gas-phase reaction Se(OiPr)2 + NH3 → Se(NH2)(OiPr) + iPrOH by ωB97M-V (remark: not checked against measurements; the barrier from the reactants' complex may be much higher) => apparent enthalpy barrier of the single step at 298 K, relative to infinitely separated reactants 140.4 kJ/mol, Gibbs free energy of activation at 298 K and 1 bar (one step, relative to separated reactants) 186 kJ/mol, Gibbs free energy of activation at 500 K and 1 bar (one step, relative to separated reactants) 218 kJ/mol, Gibbs free energy of activation at 700 K and 1 bar (one step, relative to separated reactants) 249 kJ/mol, entropy of the transition state relative to the separated reactants at 298 K and 1 bar, single step -154 J/(mol K)
an isolated pair of neutral Y and Mo atoms, lowest electronic state found, spin-unrestricted by scalar-relativistic r2SCAN => spin-squared expectation value ⟨S²⟩ at 0.7 Å 0.75, spin-squared expectation value ⟨S²⟩ at 0.8 Å 0.75, spin-squared expectation value ⟨S²⟩ at 0.9 Å 0.76, spin-squared expectation value ⟨S²⟩ at 1 Å 0.76, spin-squared expectation value ⟨S²⟩ at 1.1 Å 0.75, spin-squared expectation value ⟨S²⟩ at 1.2 Å 0.75
gaseous ReO2, name: rhenium dioxide by r2SCAN-D4//ωB97X-D3(BJ) (remark: the doublet is spin-contaminated, so the true gap may differ much) => electronic energy of the doublet relative to the quartet 0.15 eV
gas-phase ion-pair formation e⁻ + InMe2Et → InMe2⁺ + C2H5⁻ + e⁻ by PBE0-D3(BJ)//ωB97X-D3(BJ) (remark: not checked against measurements) => reaction threshold energy from thermochemistry at 0 K 8.54 eV
oxygen vacancy (V_O) close to the interface between amorphous HfO<sub>2</sub> and amorphous Al<sub>2</sub>O<sub>3</sub>, 0.5 Å from interface 2 in a-HfO<sub>2</sub>, coordinated by 1 Al and 3 Hf by HISS (remark: one site in one model; not converged with the cell's size; a lower structure may be missing; the same calculation in HSE06 missed its lab check) => +2/0 trap level above the valence band edge of amorphous HfO<sub>2</sub> 4.50 eV
the gas-phase reaction Sc(MeCp)3 → Sc(cyclo[C(CH2)CHCHCHCH])(MeCp) + cyclo[C(CH3)CHCH2CHCH] by transition-state theory on ωB97M-V//PBE0-D3(BJ) with Lindemann falloff (remark: this method missed its lab check on main-group rates; the saddle lies below the separated products; a bond opens before this saddle, over an unknown barrier) => decadic logarithm of the maximum rate coefficient in s⁻¹ at 300 °C in 100 Pa of N<sub>2</sub> -5.5
Be<sub>2</sub>Hf in P6/mmm, hexagonal by DFT-r2SCAN (remark: not checked against measurements; the lattice has imaginary phonons at 295 K in one or more functionals) => G/A (ballistic) across (0001) 0.935 ×10¹⁵ S/m², G/A (ballistic) across (10-10) 0.736 ×10¹⁵ S/m², G/A (ballistic) across (11-20) 0.746 ×10¹⁵ S/m², G/A (ballistic) across (10-11) 0.887 ×10¹⁵ S/m², orientation-averaged ballistic conductance per unit area 0.830 ×10¹⁵ S/m²
the reaction CHCO* → CHC* + O* on Ru(10-15) by harmonic transition-state theory on rev-vdW-DF2 (remark: this method missed its lab check on barriers) => log10 of the rate constant of the forward reaction in s⁻¹ at 200 °C 6.3, log10 of the rate constant of the forward reaction in s⁻¹ at 300 °C 7.4, log10 of the rate constant of the forward reaction in s⁻¹ at 400 °C 8.3, common logarithm of the rate constant of the back reaction in s⁻¹ per site, at 300 °C and unit coverages -3.8
Ga-Zn-O in the amorphous phase (Ga:Zn at. ratio 1:1), Ga atom (neighbours O at 1.80, 1.82, 1.83 and 1.88 Å; nearest metal Ga at 2.90 Å; 2.25 Å from the defect) at interstitial H (charge +1; as a hydroxyl; nearest metals Ga at 2.2 Å, Zn at 2.4 Å, Zn at 2.5 Å, Zn at 2.6 Å and Ga at 2.7 Å) by DFT-r2SCAN (remark: not checked against measurements; a learned potential made the glass; without the cell's charged background, about 0.2 eV higher per unit of positive charge; with the core hole its sign may differ) => Ga 1s BE shift (initial state only) vs. mean Ga BE of the defect-free film 0.65 eV, Ga 1s binding energy shift in the initial-state approximation, relative to the same atom without the defect 0.54 eV
platinum (111) surface, bare before adsorption, with 30.0 × 10¹⁴ H atoms/cm² adsorbed, surface area of 0.80 nm² per cell by r2SCAN+rVV10 (remark: a rebuilt layer, which a real surface needn't reach; from a provisional projection; r2SCAN+rVV10's magnetism here may be an artefact) => mean Pt–Pt back-bond ICOHP before modification (intact bonds, lifted surface Pt bonded to 6 added H) -1.17 eV, average ICOHP per intact back bond to Pt on the modified surface (raised surface Pt coordinated by 6 added H) -0.69 eV
polar orthorhombic (Pca21) HfO<sub>2</sub> with Al on 12.5% of the cation sites and compensating vacancies on 3.12% of the O sites, fully relaxed, single Hf<sub>28</sub>Al<sub>4</sub>O<sub>62</sub> SQS by DFT (LDA) (remark: not checked against measurements; a more distorted form of the stress-free polar phase is lower) => ε<sub>∞</sub> (mean) 4.91
a-InGaZnO<sub>4</sub> at a low density of 5.53 g/cm³, H atom (neighbours Ga at 1.60 Å (which has 3 O), In at 2.15 Å (5 O); nearest O at 2.61 and 2.71 Å) at an O vacancy holding one H (charge +1; as H on metal; the missing O was bonded to 1 In and 2 Ga; nearest metals Ga at 1.7 Å, In at 2.2 Å, Ga at 2.5 Å, Zn at 3.0 Å and Ga at 3.5 Å) by LAK on r2SCAN geometries (remark: such values missed their lab check, which had only other elements; a learned potential made the glass) => nuclear quadrupole coupling constant C_Q of ²H 0.074 MHz, quadrupolar asymmetry parameter η<sub>Q</sub> 0.20